Computed values

FePt5 (space group C2/m), Co at the Pt position (site 2 of 3), 1 in 40; DFT (PBEsol); electronic density of states near the Fermi level (within about 0.4 eV): 1.046 states/eV per atom; highest spin moment of any atom: 3.167 Bohr magnetons
AgPdPt2Sc4 (space group R-3m), neutral Sc-site vacancy (8-fold site), 32-atom cell; hybrid DFT (HSE06); electronic density of states near the Fermi level (within about 0.4 eV): 0.482 states/eV per atom
Ti6CoGa2 (space group P-62m), Mn substituting for Ti (14-fold site), 8.33% Mn; DFT (r2SCAN); electronic density of states near the Fermi level (within about 0.4 eV): 0.929 states/eV per atom; spin polarisation near the Fermi level: 5.31 %; highest spin moment of any atom: 3.634 Bohr magnetons
hexagonal gallium monotelluride, Be at the Ga position, 25% Be; rVV10; electronic density of states near the Fermi level (within about 0.4 eV): 0.249 states/eV per atom